Simulation summary

r²SCAN run on cubic CuAg₇P₄ [P4̄3m] finished: volume per atom = 17.9 Å3/atom
PBEsol run on orthorhombic AgIn₂NiSb₂ [F222] (remark: doubtful: it relaxed to a cell whose proportions differ from the given one's by over 8%) finished: volume per atom = 20.6 Å3/atom
MS-PBEl run on ZrZn2Ga [Fm-3m] finished: volume per atom = 16.6 Å3/atom
PET-OMAD-S (machine-learned potential) run on orthorhombic HfNi₅ [Cmmm] finished: volume per atom = 11.8 Å3/atom
r²SCAN run on monoclinic In₃GaAlAs₅ [Cm], at 4 GPa finished: volume per atom = 24.6 Å3/atom
LDA run on orthorhombic iodine trifluoride [Cmc2₁], at 4 GPa finished: volume per atom = 14.0 Å3/atom
SevenNet-0 (machine-learned potential) run on monoclinic tin disulfide [P2₁] finished: volume per atom = 31.0 Å3/atom
r²SCAN run on YScSi [P4/nmm] finished: volume per atom = 22.9 Å3/atom
MACE-MPA-0 (machine-learned potential) run on rhombohedral BAl₄PSb₄ [R3m] finished: volume per atom = 25.5 Å3/atom
rVV10 run on trigonal Pt₅S₃Se₅Te₂ [P3m1], at 6 GPa finished: volume per atom = 19.9 Å3/atom
rMS-RPBEl run on tetragonal MnRh₂Al₃ [P4/mmm] finished: volume per atom = 13.3 Å3/atom
r²SCAN run on BaAg2GeSSe3 [P1], +2% uniaxial strain along [100] finished: volume per atom = 26.5 Å3/atom